Calculated properties

r2SCAN+rVV10 predicts that cobalt-site beryllium in Pt3Co in Pm-3m (sublattice concentration 1/8) (remark: doubtful: it includes the strain energy of another functional's geometry) has a substitutional energy of -0.43 eV.
hybrid DFT (HSE06) predicts that tantalum-site scandium in W5Nb2Ta in I4/mmm (sublattice concentration 1/4) has a substitutional energy of 1.81 eV.